Simulation summary

Crystal & Symmetry & Case & Theory & Remark & Result \\
\hline
CdZn3S2Se2 & Cmm2 & +0.8% biaxial strain in the (100) plane & GGA-PBEsol & - & average volume per atom 22.3 Å³/atom \\
1T-platinum diselenide & P$\bar{3}$m1 & - & DFT-LDA & - & softest optical mode frequency at q = 0 (negative if unstable) 164.5 cm⁻¹ \\
GaCu$_3$Ni$_3$Li & Amm2 & - & GGA-PBEsol & - & formation energy -0.11 eV atom⁻¹ \\
SnHfLaNaO$_6$ & I$\bar{4}$ & +0.8% uniaxial strain along [110] & PBE0@PBE & - & calculated band gap 6.91 eV \\
AlGa$_5$P$_4$As$_2$ & Cm & - & GFN1-xTB (tight binding) & without LO-TO splitting & maximum zone-center phonon frequency (no LO-TO splitting) 381 cm⁻¹ \\
Ga$_4$FeMgO$_8$ & F$\bar{4}$3m & at 9 GPa & SevenNet-0 (machine-learned potential) & - & average volume per atom 10.4 Å³/atom \\
Mg$_2$GeSiN$_4$ & P2$_1$ & -0.5% biaxial strain in the (010) plane & GGA-PBEsol & - & calculated minimum direct band gap 3.655 eV \\
TlAlPAs & P3m1 & on the lattice of InAlPAs & GGA-PBEsol & - & bulk modulus B 72 GPa \\
Ta$_2$Hf & Fd$\bar{3}$m & - & vdW-DF-cx & - & calculated band gap 0.00 eV \\
Hg$_2$SnCdS$_4$ & Pmmm & - & r²SCAN & - & average volume per atom 21.6 Å³/atom \\
AlB$_5$As$_6$ & P$\bar{6}$2m & - & PET-OMAD-S (machine-learned potential) & doubtful: it includes the strain energy of another functional's geometry & formation energy 0.49 eV atom⁻¹ \\
FeNiTi2O6 & R3 & - & r²SCAN & - & max. atomic spin moment m$_s$ 3.680 μ_B \\